Computed values

In the lab, Si3Ta5 (I4/mcm) shows a density of 13.06 g/cm³ (X-ray). According to r2SCAN, tetragonal Si3Ta5 has a density ρ of 13.02 g/cm^3, a formation energy with respect to competing phases of -61 meV/atom, a cohesive energy (E_coh) of 7.35 eV per atom and a DOS at EF of 0.33 per eV per atom. According to r2SCANh, of the electrons alone, at long wavelengths, DyAsO4 (I41/amd) has a birefringence magnitude of 0.108 and an optical refractive index of 1.799.